We ran PET-OMAD-S (machine-learned potential) on 4H-Au (initialized in the P63/mmc phase) and found that its energy relative to the fcc structure is 2.88 meV/atom.